DFT results

Calculations on the reaction [C5H13O2Si]* + HfCl4 → Cl* + [C5H13O2Si]HfCl3* at a full inhibitor layer of trimethoxy(propyl)silane (bound by Si(nPr)(OMe)3 + H* → SiC5H13O2* + CH4O; 2.3 per nm²), less one molecule per cell, on hydroxylated monoclinic ZrO2(-111), with 4.5 bridging OH per nm² (1.33 nm² cell, gas at 10 Pa) with transition-state theory on rev-vdW-DF2//r2SCAN+rVV10 (remark: not checked against measurements; other bonds change too; the product can fall back, so it assumes a further step that takes 1 s; with estimated vibrations) yield a log10 of the net turnover frequency in s⁻¹ at 150 °C, neglecting competing reactions of -24.6, a log10 of the net turnover frequency in s⁻¹ at 250 °C, neglecting competing reactions of -19.6 and a log10 of the net turnover frequency in s⁻¹ at 350 °C, neglecting competing reactions of -16.5.
With r2SCAN+rVV10, we obtain for the etch step *WF2 + *F → WF3(g) (the W is an adatom, and takes F from the terrace) on W(110) with 3.5 F per nm² on its terrace (1.13 nm² cell) (remark: not checked against measurements) a surface reaction energy before product desorption of 1.02 eV and an energy of reaction forming the adsorbed product, lowest-energy structure found of 0.14 eV.
Calculations on an O atom (bonded to 2 In, 1 Ga and 1 Zn; 3.20 Å from the defect) at an O vacancy (charge 0; the missing O was bonded to 1 In, 2 Ga and 1 Zn; nearest metals Zn at 1.5 Å, Ga at 1.7 Å, Ga at 2.3 Å, In at 2.4 Å and Ga at 3.7 Å) in low-density amorphous InGaZnO$_4$ (5.53 g/cm³) with r2SCAN (remark: not checked against measurements; a learned potential made the glass; with the core hole its sign may differ) yield an initial-state contribution to the O 1s binding energy shift from the average over O atoms in the defect-free film of 0.37 eV and an initial-state O 1s core-level binding energy shift relative to the same atom in the defect-free structure of -0.11 eV.
With HSE06, we obtain for a nitrogen substitutional on oxygen complexed with a nitrogen substitutional on oxygen in α-aluminum(III) oxide in R-3c (charge -1, spin 1/2, about C1 symmetry, nucleus: Al with 5 O at 1.87 to 1.98 Å and 1 N at 1.88 Å, 1.88 Å from the atom with the most spin) a ²⁷Al nuclear quadrupole coupling constant (NQCC) of -6.48 MHz, a quadrupole asymmetry parameter of 0.31, a Voronoi spin population of the atom of 0.005 electrons, a s-projected spin magnetization within the atom's PAW sphere of -0.002 electrons, a spin-up minus spin-down p occupation in the atom's PAW sphere of -0.001 electrons and a d-orbital spin population in the atom's PAW sphere of 0.002 electrons.
Calculations on scission of SiCH2CHCH2* into CH2CHCH2* and Si* on the (100) face of the δ phase of Ni2Si terminated by Ni (axes b < a < c) with harmonic transition-state theory on optB88-vdW//rev-vdW-DF2 (remark: the same calculation in rev-vdW-DF2 missed its lab check on barriers; the surface itself rearranges) yield a 300 °C reverse rate constant per site at unit coverages, log10(k/s⁻¹) of 5.1.
With RPBE//PBE0-D3(BJ), we obtain for the gas-phase reaction SiH3N(CH3)2 → HN(CH3)2 + SiH2 (remark: not checked against measurements) a heat of reaction, ΔH, at 298 K of 242.1 kJ/mol.
With PBEsol, we obtain for interstitial chlorine diffusion in rutile tin(IV) oxide in P4$_2$/mnm (path: the lowest for long-range travel along one line, charge +1) (remark: a rival form or path lies close; not checked against measurements) a lowest principal component of the activation elastic dipole tensor, transition state minus the orientation average of the ground state (positive if the crystal expands) of -14.4 eV, a middle eigenvalue of ΔP = P$_{saddle}$ − ⟨P$_{ground}$ state⟩, with ⟨ ⟩ the average over orientations (positive for lattice expansion) of -9.1 eV and a max. principal value of the migration dipole tensor, transition state minus orientational average of the ground state (> 0 for expansion) of 16.9 eV.
With r2SCAN+rVV10, we obtain for an F atom (bonded to Ta of the surface; F-surface Ta 1.88 Å) of reacted hexafluorobutadiene (split into C4F2 (on N and Ta) and 4 × F (on Ta)) on clean c-TaN(100) with a distorted structure (adsorbed at an areal density of 0.65/nm²) (remark: the thin slab distorts; the surface is metastable, as it has a lower form; other products may be lower) a height above the topmost non-hydrogen atom of the adsorbate-free surface of 1.6 angstrom.
Calculations on an oxygen substitutional on carbon in tetraboron carbide in Cm (at the 2a Wyckoff position with 4 B nearest neighbours, average distance 1.56 Å) with HSE06 yield an upper limit of the stable charge-state range of 2 e and a lowest stable defect charge state of 0.00 e.
Calculations on Nb5GaSn2 in I4/mcm (r2SCAN structure) with HSE06 yield an areal ballistic conductance for transport normal to the (001) plane of 0.407 ×10¹⁵ S/m², an areal ballistic conductance for transport normal to the (100) plane of 0.270 ×10¹⁵ S/m², an areal ballistic conductance for transport normal to the (110) plane of 0.272 ×10¹⁵ S/m², an areal ballistic conductance for transport normal to the (101) plane of 0.398 ×10¹⁵ S/m² and an areal ballistic conductance for transport normal to the (111) plane of 0.384 ×10¹⁵ S/m².
With r2SCAN+rVV10, we obtain for the reaction 2 As (top layer) → As2(g) + a dimer vacancy (desorption of a group V dimer) at the two atoms of one dimer (bare As and bare As) on clean Ge(001)-2×1, with its top layer of As (2.56 nm² cell) (remark: not checked against measurements; for the first to leave a perfect terrace) an energy of reaction to the separated products of 5.35 eV.
Calculations on a two-quintuple-layer α-In$_2$Se$_3$ slab with stacking sequence AcBbA-BcCaB and both tetrahedral sides adjoining the van der Waals gap (biaxial strain of +2%, stacking sequence read from the bottom up, capital letters denote anions) with r2SCAN+rVV10 (remark: not checked against measurements; a layer's own planes slip at some shifts, so it may keep its form only by symmetry) yield an E$_{VBM}$ − E$_{vac}$(top) at 0.35 of the way from Γ to M of -6.797 eV, a contribution of layer 1 from the bottom to the valence band maximum of 93 %, a contribution of layer 2 from the bottom to the valence band maximum of 7 %, a conduction band minimum at Γ relative to the top vacuum level of -5.944 eV, a proportion of the conduction-band-edge state localised in layer 1 from the bottom of 47 % and a proportion of the conduction-band-edge state localised in layer 2 from the bottom of 53 %.
With ωB97M-V//ωB97X-D3(BJ), we obtain for the neutral F loss channel in DEA to gaseous HfF$_4$(PH$_3$) leaving HfF$_3$(PH$_3$)⁻ as a loosely bound complex (remark: not checked against measurements) a 0 K thermochemical limit for the reaction of 5.98 eV.
Calculations on the reaction 3 Mo(PF3)6(g) + SiCl4(g) + 2 H2(g) → Mo3Si(s) + 18 PF3(g) + 4 HCl(g) with ωB97M-V with measured sublimation enthalpies and rev-vdW-DF2's formation energy of the solid (remark: this method missed its lab check) yield a change in enthalpy on reaction, ΔH, at 298 K of 8.48 eV.
Calculations on gaseous PbBr (name: lead monobromide) with ωB97M-V//ωB97X-D3(BJ) yield a Pb 6p character of the excess-electron orbital in the relaxed anion of 94 %, a Br 4p character of the excess-electron orbital in the relaxed anion of 5 % and an rms radius of the added electron's orbital at the anion equilibrium geometry of 2.2 angstrom.
With LAK ΔSCF on r2SCAN geometries, we obtain for an O atom (neighbours Ga at 1.91 Å (which has 4 O), In at 2.14 Å (5 O), In at 2.14 Å (5 O), Zn at 2.43 Å (4 O); 2.69 Å from the defect) at an O vacancy holding one H (charge -1; as H on metal; the missing O was bonded to 1 In and 2 Ga; nearest metals Ga at 1.5 Å, Ga at 1.7 Å, In at 2.7 Å, Zn at 3.1 Å and In at 3.5 Å) in amorphous InGaZnO_x (In/Ga/Zn molar ratio 1/3/2) (remark: not checked against measurements; a learned potential made the glass; metals trap two of the electrons, and in HSE06 such forms are almost never as stable as charge +1; without the cell's charged background, about 0.2 eV higher per unit of positive charge) an O 1s binding energy relative to the average for oxygen in the defect-free film of -0.63 eV.
With PBEsol, we obtain for wurtzite Al$_{0.67}$Sc$_{0.33}$N:Ge with 18.8% cation-site substitution and 6.25% of cation sites vacant for charge compensation (zero stress, single Al$_{20}$Sc$_{16}$Ge$_9$N$_{48}$ SQS, homogeneous polarization switching via the nonpolar h-BN-like phase) (remark: the same calculation in r2SCAN+rVV10 missed its lab check; real films switch at far lower fields) an intrinsic coercive field from the maximum slope of the switching path, forward of 12.1 MV/cm and an intrinsic coercive field from max. dE/dP along the path, backward switching of 13.9 MV/cm.
With ωB97M-V//ωB97X-D3(BJ), we obtain for the gas-phase dissociation MoOClI⁺ → MoOCl + I⁺ (remark: not checked against measurements; includes a large, rough spin-orbit shift) an E$_{diss}$ at 0 K of 4.23 eV.
Calculations on the surface reaction CH$_3$C(CH$_2$)NC_ads → CH$_3$C(CH$_2$)N_ads + C$_{ads}$ at the Ni/Si-terminated (111) surface of NiSi with rev-vdW-DF2 (remark: the barrier may be far too high, as the path may not begin at the reactant's lowest pose) yield a r(C···N) of the scissile bond in the transition structure of 1.98 angstrom, an imaginary frequency of the transition state (magnitude, rigid slab) of 235 cm^-1, a net QTAIM charge on the adsorbate in the transition state of -2.67 e and a ZPE correction to the forward barrier of -0.08 eV.
Calculations on the reaction CCCC* → CCC* + C* on Al/Sc-terminated Al3Sc(111) with harmonic transition-state theory on optB88-vdW//rev-vdW-DF2 (remark: the same calculation in rev-vdW-DF2 missed its lab check on barriers; an adsorbed atom has sunk below the surface) yield a 300 °C reverse rate constant per site at unit coverages, log10(k/s⁻¹) of -4.2.
Calculations on EtOH adsorbed on Si(100)-(2×1), with one OH and one H on each dimer, and every OH on the same side of the row (molecular adsorption, coverage 0.85 nm⁻²) with HSE06-D3//r2SCAN+rVV10 (remark: not checked against measurements) yield an E$_{ads}$ (negative for stable adsorption) of -0.80 eV.
Calculations on the reaction BC* → B* + C* on Al-terminated θ-CuAl2(001) with optB88-vdW//rev-vdW-DF2 (remark: not checked against measurements) yield a ΔE$_r$ (each adsorbed species calculated separately) of 0.59 eV.
With HSE06 on r2SCAN+rVV10 geometries, we obtain for monoclinic (P21/c) ZrO2 with Mg on 3.12% of the cation sites and compensating vacancies on 1.56% of the O sites (clamped to the polar phase's (001) plane at +1% biaxial strain, in its own lowest orientation, one quasi-random Zr31MgO63 cell) (remark: not checked against measurements) a HOMO offset relative to the polar Pca2_1 film, with levels aligned at the anions of -0.07 eV and an anion-aligned conduction band edge, with the polar Pca21 film's conduction band edge as zero of -0.07 eV.
Calculations on a Zn atom (bonded to 4 O; 2.66 Å from the defect) at interstitial H (charge -1; as H on metal; nearest metals Zn at 1.7 Å, In at 1.9 Å, Zn at 2.7 Å, Ga at 2.9 Å and Zn at 3.4 Å) in amorphous InGaZnO_x (In/Ga/Zn molar ratio 1/1/2) with LAK on r2SCAN geometries (remark: such values missed their lab check; a learned potential made the glass; usually not the lowest form at this charge; includes a lasting rearrangement of the glass) yield a ⁶⁷Zn NQCC (C_Q) of 27.4 MHz.